Formula & Space group & Case & Functional & Remark & Overall reaction energy per atom removed [eV] \\
\hline
anatase TiO$_2$(101) after fluorination to 10.3 F nm⁻² & - & reaction Ti* + 4 F* + SiH4(g) → Ti vacancy + TiHF3(g) + SiH3F(g) at a top Ti atom (originally bonded to 4 O and 2 F), simulation cell with a 1.16 nm² cross-section parallel to the surface & RPBE//r²SCAN+rVV10 & r2SCAN+rVV10 missed its lab check on which materials etch & 2.11 \\
α-AlF$_3$ (11-20) & - & reaction Al* + 3 F* + 3 Zn(C2H5)2(g) → Al vacancy + Al(C2H5)3(g) + 3 ZnF(C2H5)(g) at a top Al atom (originally bonded to 5 F), simulation cell with a 1.39 nm² cross-section parallel to the surface & ωB97M-V//r²SCAN+rVV10 & r2SCAN+rVV10 missed its lab check on which materials etch & 6.35 \\
crystalline ZrF$_4$ & C2/c & etch reaction ZrF4(s) + 2 CF3COOH(g) → ZrF2(CF3COO)2(g) + 2 HF(g) & RPBE//r²SCAN+rVV10 & only r2SCAN+rVV10 has a lab check's verdict & 1.29 \\
five-coordinate site of GaF$_3$(01-12) & - & reaction Ga* + 3 F* + CO(g) → Ga vacancy + GaF3(CO)(g) at a top Ga atom (originally bonded to 5 F), simulation cell with a 2.01 nm² cross-section parallel to the surface & RPBE//r²SCAN+rVV10 & not checked against measurements & 1.94 \\
m-ZrO$_2$(-111) fluorinated to 18.0 F per nm² & - & reaction Zr* + 4 F* + C2H6(g) → Zr vacancy + ZrF3(C2H5)(g) + HF(g) at a top Zr atom (originally bonded to 6 F; already out on the surface, 6.4 Å from its lattice site), rebuilt surface structure, A$_{cell}$ = 1.33 nm² & HSE06-D3(BJ)//r²SCAN+rVV10 & r2SCAN+rVV10 missed its lab check on which materials etch; the surface has many rebuilt forms, and lower ones may exist; the surface is metastable, as it has a lower form & 4.78 \\
crystalline CuCl & F-43m & etch reaction CuCl(s) + H2(g) → CuH(g) + HCl(g) & rev-vdW-DF2//r²SCAN+rVV10 & only r2SCAN+rVV10 has a lab check's verdict & 3.11 \\
bulk iron & Im-3m & etch reaction Fe(s) + 2 HCl(g) + PMe3(g) → FeCl2(PMe3)(g) + H2(g) & rev-vdW-DF2//r²SCAN+rVV10 & only r2SCAN+rVV10 has a lab check's verdict & -0.35 \\
(001) facet of SnF$_4$ & - & reaction Sn* + 4 F* + 3 CF3COOH(g) → Sn vacancy + SnF(CF3COO)3(g) + 3 HF(g) at a top Sn atom (originally bonded to 6 F), simulation cell with a 1.65 nm² cross-section parallel to the surface & ωB97M-V//r²SCAN+rVV10 & r2SCAN+rVV10 missed its lab check on which materials etch & 4.05 \\
(111) facet of SrF$_2$ & - & reaction Sr* + 2 F* + 2 SiI4(g) → Sr vacancy + SrI2(g) + 2 SiFI3(g) at a top Sr atom (originally bonded to 7 F), simulation cell with a 1.29 nm² cross-section parallel to the surface & r²SCAN+rVV10 & this method missed its lab check on which materials etch & 4.86 \\
bulk BaF2 & Fm-3m & etch reaction BaF2(s) + 2 CH4(g) → Ba(CH3)2(g) + 2 HF(g) & HSE06-D3(BJ)//r²SCAN+rVV10 & only r2SCAN+rVV10 has a lab check's verdict & 9.60 \\
six-coordinated surface site of ScF$_3$(100) & - & reaction Sc* + 3 F* + 3 Si(CH3)3(OCH3)(g) → Sc vacancy + Sc(OCH3)3(g) + 3 SiF(CH3)3(g) at a top Sc atom (originally bonded to 6 F), simulation cell with a 1.62 nm² cross-section parallel to the surface & RPBE//r²SCAN+rVV10 & r2SCAN+rVV10 missed its lab check on which materials etch; includes a rearrangement of the surface; the vacancy's form may be peculiar to r2SCAN+rVV10 & 4.07 \\
HfOF$_2$ in amorphous form & - & reaction Hf* + 4 F* + H2(g) → Hf vacancy + HfHF3(g) + HF(g) at a top Hf atom (originally bonded to 6 F), simulation cell with a 1.39 nm² cross-section parallel to the surface & HSE06-D3(BJ)//r²SCAN+rVV10 & r2SCAN+rVV10 missed its lab check on which materials etch; one site of one small amorphous model & 4.50 \\
(111) facet of CdF$_2$ & - & reaction Cd* + 2 F* + 2 HI(g) → Cd vacancy + CdI2(g) + 2 HF(g) at a top Cd atom (originally bonded to 7 F), simulation cell with a 1.50 nm² cross-section parallel to the surface & RPBE//r²SCAN+rVV10 & r2SCAN+rVV10 missed its lab check on which materials etch & 0.09 \\
(10-14) facet of MnCl$_2$ & - & reaction Mn* + 2 Cl* + 2 NH3(g) → Mn vacancy + Mn(NH2)2(g) + 2 HCl(g) at a top Mn atom (originally bonded to 5 Cl), simulation cell with a 1.58 nm² cross-section parallel to the surface & rev-vdW-DF2//r²SCAN+rVV10 & r2SCAN+rVV10 missed its lab check on which materials etch & 4.79 \\
(110) facet of ZnF$_2$ & - & reaction Zn* + 2 F* + 2 CH3CN(g) → Zn vacancy + ZnF2(CH3CN)2(g) at a top Zn atom (originally bonded to 5 F), simulation cell with a 1.65 nm² cross-section parallel to the surface & RPBE//r²SCAN+rVV10 & not checked against measurements & 1.33 \\
fluorinated rutile SnO$_2$ (110) facet with 9.3 × 10¹⁴ F atoms/cm² & - & reaction Sn* + 4 F* + 2 SiBr4(g) → Sn vacancy + SnF2Br2(g) + 2 SiFBr3(g) at a top Sn atom (originally bonded to 5 O and 1 F), simulation cell with a 1.29 nm² cross-section parallel to the surface & HSE06-D3(BJ)//r²SCAN+rVV10 & r2SCAN+rVV10 missed its lab check on which materials etch; sensitive to the slab's thickness & 3.56 \\